H2O adsorbed on hydroxylated bixbyite Y2O3(111), with 3.1 bridging OH per nm², coverage 0.52 per nm², intact
functional: r2SCAN+rVV10
remark: not checked against measurements; at best metastable, as a reacted form is lower in r2SCAN+rVV10; a bond of the surface opens
adsorption energy, defined as E(adsorbate/surface) − E(surface) − E(free adsorbate): -1.07 eV

rutile TiO2 with 2 Ti replaced by Al and 2 by Sb in a supercell of 8 formula units, lowest arrangement found, stress-free, space group Cmmm, the ideal rutile cell's axes a ≤ b, single domain at 0 K and fixed strain
functional: r2SCAN+rVV10 with PBEsol's Born charges and ε∞
remark: this method missed its lab check; undoped rutile TiO2 comes out much too soft
large-signal permittivity along c over ±1 MV/cm: 67.6
polarization change ΔP along c under an applied field of 1 MV/cm: 5.90 μC/cm2
stored energy density U under an electric field of 1 MV/cm along c: 2.90 J/cm³

amorphous In-Ga-Zn-O (In:Ga:Zn = 1:3:6), O atom (bonded to 1 In, 1 Ga and 1 Zn; 3.66 Å from the defect) at interstitial H (charge +1; as a hydroxyl; nearest metals Ga at 2.4 Å, In at 2.6 Å, In at 2.6 Å, Zn at 2.7 Å and Zn at 2.9 Å)
functional: DFT-r2SCAN
remark: such values missed their lab check; a learned potential made the glass
¹⁷O quadrupole coupling C_Q (eQV_zz/h): 3.54 MHz
asymmetry parameter η of the electric field gradient tensor: 0.74

reaction Co(iPr-dad)2(g) + 37/2 AlH(CH3)2(g) → CoAl(s) + 35/2 AlH2(CH3)(g) + 21/2 CH3CCH(g) + 4 HCN(g) + 14 H2(g), iPr-dad: 1,4-diisopropyl-1,4-diazabutadiene
functional: optB88-vdW//rev-vdW-DF2
remark: this method missed its lab check, putting depositions too far uphill
electronic reaction energy ΔEr: 40.45 eV
ΔG_rxn (200 °C, each gas at 1 bar): 18.50 eV
ΔG_rxn (300 °C, each gas at 1 bar): 14.94 eV
ΔG_rxn (400 °C, each gas at 1 bar): 11.41 eV